DFT results

| Formula | Space group | Case | Method | Remark | Result |
|---|---|---|---|---|---|
| Ca2Ir2Si | C2/c, #15 | r2SCAN structure, axes b < c < a | r2SCAN with spin–orbit coupling + Boltzmann transport with a constant mean free path | the same calculation in r2SCAN missed its lab check; so anisotropic that a polycrystal's value can lie far from the mean | ordinary ⟨RH⟩ (295 K, B → 0, orientation average) 2.72 ×10⁻¹⁰ m³/C |
| TiAl3-type TaGa3 | - | - | r2SCAN + Boltzmann transport with electron-phonon scattering | this method missed its lab check on Hall coefficients for a constant mean free path | initial slope dρ_H/dB of the ordinary Hall resistivity for B ∥ a at 295 K (negative if electron-like) -17.6 ×10⁻¹⁰ m³/C; ordinary weak-field Hall coefficient at 295 K with the field along the c axis (negative for electron-like carriers) 68.0 ×10⁻¹⁰ m³/C; ordinary ⟨RH⟩ (295 K, B → 0, orientation average) 10.9 ×10⁻¹⁰ m³/C; lattice-scattering-limited Hall mobility at 295 K based on averages over directions 40 cm² V⁻¹ s⁻¹ |
| Zr6PtSb2 | P-62m, #189 | r2SCAN structure | r2SCAN + Boltzmann transport with a constant mean free path | this method missed its lab check; so anisotropic that a polycrystal's value can lie far from the mean | initial slope dρ_H/dB of the ordinary Hall resistivity for B ∥ a at 295 K (negative if electron-like) -0.420 ×10⁻¹⁰ m³/C; ordinary weak-field Hall coefficient at 295 K with the field along the c axis (negative for electron-like carriers) 24.9 ×10⁻¹⁰ m³/C; ordinary ⟨RH⟩ (295 K, B → 0, orientation average) 8.03 ×10⁻¹⁰ m³/C |
| K6ZnBi5 | Pmmn | r2SCAN structure, axes a < c < b | r2SCAN with spin–orbit coupling + Boltzmann transport with a constant relaxation time | the same calculation in r2SCAN missed its lab check on Hall coefficients for a constant mean free path; without dispersion, so weakly bound layers or chains may lie too far apart; its Fermi surface is small, so slight doping could change this greatly; the mean Hall coefficient's sign depends on the scattering that is assumed; so anisotropic that a polycrystal's value can lie far from the mean; numerically unsure, as it hardly conducts in one direction | initial slope dρ_H/dB of the ordinary Hall resistivity for B ∥ a at 295 K (negative if electron-like) 372 ×10⁻¹⁰ m³/C; initial slope dρ_H/dB of the ordinary Hall resistivity for B ∥ b at 295 K (negative if electron-like) -7.87 ×10⁻¹⁰ m³/C; ordinary weak-field Hall coefficient at 295 K with the field along the c axis (negative for electron-like carriers) 25.0 ×10⁻¹⁰ m³/C; ordinary ⟨RH⟩ (295 K, B → 0, orientation average) 130 ×10⁻¹⁰ m³/C |
| YMgPd | P-62m, #189 | r2SCAN structure | r2SCAN + Boltzmann transport with a constant mean free path | this method missed its lab check; the mean Hall coefficient's sign depends on the scattering that is assumed; the bands' parts of the mean Hall coefficient nearly cancel, so unequal scattering could change even its sign; so anisotropic that a polycrystal's value can lie far from the mean | initial slope dρ_H/dB of the ordinary Hall resistivity for B ∥ a at 295 K (negative if electron-like) -0.859 ×10⁻¹⁰ m³/C; ordinary weak-field Hall coefficient at 295 K with the field along the c axis (negative for electron-like carriers) 1.90 ×10⁻¹⁰ m³/C; ordinary ⟨RH⟩ (295 K, B → 0, orientation average) 0.061 ×10⁻¹⁰ m³/C |
| KNi2In9 | P6/mmm, #191 | r2SCAN structure | r2SCAN + Boltzmann transport with a constant relaxation time | this method missed its lab check on Hall coefficients for a constant mean free path; a component's sign depends on the scattering that is assumed | initial slope dρ_H/dB of the ordinary Hall resistivity for B ∥ a at 295 K (negative if electron-like) 4.71 ×10⁻¹⁰ m³/C; ordinary weak-field Hall coefficient at 295 K with the field along the c axis (negative for electron-like carriers) 7.94 ×10⁻¹⁰ m³/C; ordinary ⟨RH⟩ (295 K, B → 0, orientation average) 5.79 ×10⁻¹⁰ m³/C |
| TaRhP | Pnma, #62 | r2SCAN structure, axes b < a < c | HSE06 + Boltzmann transport with a constant relaxation time | the same calculation in r2SCAN missed its lab check on Hall coefficients for a constant mean free path | initial slope dρ_H/dB of the ordinary Hall resistivity for B ∥ a at 295 K (negative if electron-like) -0.658 ×10⁻¹⁰ m³/C; initial slope dρ_H/dB of the ordinary Hall resistivity for B ∥ b at 295 K (negative if electron-like) -3.72 ×10⁻¹⁰ m³/C; ordinary weak-field Hall coefficient at 295 K with the field along the c axis (negative for electron-like carriers) -0.526 ×10⁻¹⁰ m³/C; ordinary ⟨RH⟩ (295 K, B → 0, orientation average) -1.64 ×10⁻¹⁰ m³/C |
| ScCd3 | P63/mmc | r2SCAN structure | LAK + Boltzmann transport with a constant mean free path | the same calculation in r2SCAN missed its lab check; the mean Hall coefficient's sign depends on the scattering that is assumed | initial slope dρ_H/dB of the ordinary Hall resistivity for B ∥ a at 295 K (negative if electron-like) -1.50 ×10⁻¹⁰ m³/C; ordinary weak-field Hall coefficient at 295 K with the field along the c axis (negative for electron-like carriers) 6.95 ×10⁻¹⁰ m³/C; ordinary ⟨RH⟩ (295 K, B → 0, orientation average) 1.32 ×10⁻¹⁰ m³/C |
| BaGa4 | I4/mmm | r2SCAN structure | PBEsol + Boltzmann transport with a constant relaxation time | the same calculation in r2SCAN missed its lab check on Hall coefficients for a constant mean free path; the mean Hall coefficient's sign depends on the scattering that is assumed | initial slope dρ_H/dB of the ordinary Hall resistivity for B ∥ a at 295 K (negative if electron-like) 3.01 ×10⁻¹⁰ m³/C; ordinary weak-field Hall coefficient at 295 K with the field along the c axis (negative for electron-like carriers) -0.773 ×10⁻¹⁰ m³/C; ordinary ⟨RH⟩ (295 K, B → 0, orientation average) 1.75 ×10⁻¹⁰ m³/C |
| SrZn5 | Pnma, #62 | r2SCAN structure, axes b < c < a | r2SCAN with spin–orbit coupling + Boltzmann transport with a constant mean free path | the same calculation in r2SCAN missed its lab check; a component's sign depends on the scattering that is assumed | initial slope dρ_H/dB of the ordinary Hall resistivity for B ∥ a at 295 K (negative if electron-like) 3.80 ×10⁻¹⁰ m³/C; initial slope dρ_H/dB of the ordinary Hall resistivity for B ∥ b at 295 K (negative if electron-like) 2.43 ×10⁻¹⁰ m³/C; ordinary weak-field Hall coefficient at 295 K with the field along the c axis (negative for electron-like carriers) 4.17 ×10⁻¹⁰ m³/C; ordinary ⟨RH⟩ (295 K, B → 0, orientation average) 3.47 ×10⁻¹⁰ m³/C |
| YPdGe | Imm2, #44 | r2SCAN structure, axes a < c < b | PBEsol + Boltzmann transport with a constant relaxation time | the same calculation in r2SCAN missed its lab check on Hall coefficients for a constant mean free path; so anisotropic that a polycrystal's value can lie far from the mean | initial slope dρ_H/dB of the ordinary Hall resistivity for B ∥ a at 295 K (negative if electron-like) 4.72 ×10⁻¹⁰ m³/C; initial slope dρ_H/dB of the ordinary Hall resistivity for B ∥ b at 295 K (negative if electron-like) 14.7 ×10⁻¹⁰ m³/C; ordinary weak-field Hall coefficient at 295 K with the field along the c axis (negative for electron-like carriers) 10.5 ×10⁻¹⁰ m³/C; ordinary ⟨RH⟩ (295 K, B → 0, orientation average) 9.96 ×10⁻¹⁰ m³/C |
| LiRuIn2 | Fm-3m, #225 | r2SCAN structure | HSE06 + Boltzmann transport with a constant relaxation time | the same calculation in r2SCAN missed its lab check on Hall coefficients for a constant mean free path; the mean Hall coefficient's sign depends on the scattering that is assumed | ordinary Hall coefficient R0 in the weak-field limit at 295 K (negative for electron-like carriers) 0.642 ×10⁻¹⁰ m³/C |
| B82-Zr2Al | P63/mmc | r2SCAN structure | r2SCAN + Boltzmann transport with a constant mean free path | this method missed its lab check; a component's sign depends on the scattering that is assumed | initial slope dρ_H/dB of the ordinary Hall resistivity for B ∥ a at 295 K (negative if electron-like) -0.057 ×10⁻¹⁰ m³/C; ordinary weak-field Hall coefficient at 295 K with the field along the c axis (negative for electron-like carriers) 3.55 ×10⁻¹⁰ m³/C; ordinary ⟨RH⟩ (295 K, B → 0, orientation average) 1.15 ×10⁻¹⁰ m³/C |
| MgPd5P | P4/mmm, #123 | r2SCAN structure | HSE06 + Boltzmann transport with a constant relaxation time | the same calculation in r2SCAN missed its lab check on Hall coefficients for a constant mean free path; the mean Hall coefficient's sign depends on the scattering that is assumed | initial slope dρ_H/dB of the ordinary Hall resistivity for B ∥ a at 295 K (negative if electron-like) 0.967 ×10⁻¹⁰ m³/C; ordinary weak-field Hall coefficient at 295 K with the field along the c axis (negative for electron-like carriers) -2.95 ×10⁻¹⁰ m³/C; ordinary ⟨RH⟩ (295 K, B → 0, orientation average) -0.339 ×10⁻¹⁰ m³/C |